DFT results

SnWO$_{5}$ [Pmc2$_{1}$, orthorhombic] by r2SCAN => lattice constant a 3.436 Å, lattice constant c 5.436 Å, density 5.750 g/cm³, mean distance to the nearest neighbour 1.844 Å, mean distance from W to its 4 nearest neighbours 1.803 Å
CuAlSSe [Cm, monoclinic], under -2.25% of biaxial strain in the (11-20) plane (on the ordered crystal's own axes) by PBE => lattice constant a 6.573 Å, lattice constant b 3.936 Å, lattice constant c 6.650 Å